First-principles data

DFT (PBEsol) gives RaPdCl6 in R-3m a volume per atom of 25.4 Å³ per atom.
TM gives Sc6Se3Te2O in C2/m an electronic DOS in a window of about ±0.4 eV centered on the Fermi energy of 0.555 states/eV per atom.
TPSS gives HfAsP in P4/nmm (remark: doubtful: it includes the strain energy of another functional's geometry) a heat of formation of -0.88 eV/atom.
r2SCAN meta-GGA predicts that BaHgSe2 in Amm2 (+2% strain applied along the [100] axis) has an energy relative to the unstrained structure of 1.988 meV atom⁻¹ and a uniaxial normal stress (compression negative) of 1.001 GPa.
DFT (PBEsol) predicts that MgZn3Cl8 in C2 (remark: doubtful) has a volume per atom of 26.9 Å³ per atom.
r2SCAN+D4 gives LiSr2CuO4 in P4/mmm (at the lattice parameters of LiSr2AgO4) a min. optical phonon freq. at Γ (imag. as negative) of 52.60 cm-1.
AM05 gives Ca2MgN2 in C2/m ((001)-plane biaxial strain: -1%) an energy relative to the unstrained structure of 1.739 meV atom⁻¹ and a direction-averaged in-plane stress σ_ip (positive for tension) of -1.576 GPa.
DFT (PBEsol) gives AgAuGa2Te4 in P1 a crystal density of 7.121 g cm⁻³, an average distance from each atom to its closest neighbor of 2.618 Å, a lattice parameter along the a axis of 4.344 Å, a lattice parameter b of 7.266 Å, a c of 8.113 Å and an average bond length from Au to its 4 closest atoms of 2.689 Å.
r2SCAN meta-GGA gives MnFe2Al3 in P4/mmm an electronic DOS in a window of about ±0.2 eV centered on the Fermi energy of 0.771 states/eV per atom, a spin polarization ratio near the Fermi energy of -61.43 % and a largest single-site spin moment (m_max) of 3.088 μ_B.
SOGGA predicts that ordered Hf0.5Ti0.5Zn2 in Pmmm (remark: doubtful: it includes the strain energy of another functional's geometry) has a heat of formation of -0.21 eV/atom.
r2SCAN meta-GGA predicts that PdPtNi2Ge2 in P4mm has an electronic DOS in a window of about ±0.2 eV centered on the Fermi energy of 0.184 states/eV per atom, a polarization-averaged intraband plasma energy of 3.444 eV, a basal-plane Drude plasma energy ħω_p of 3.618 eV, an unscreened plasma frequency along c of 3.067 eV, a direction-averaged resistivity scaling figure of merit (ρ_0λ) of 26.65 10⁻¹⁶ Ω m² and a resistivity–mean free path product in the basal plane of 23.74 10⁻¹⁶ Ω m².
r2SCAN meta-GGA gives ordered Zn0.5Hg0.5Te in P-4m2 (remark: doubtful: two programs disagree under PBEsol) an in-plane (⊥ c) lattice thermal conductivity at room temperature of 2.049 W m-1 K-1.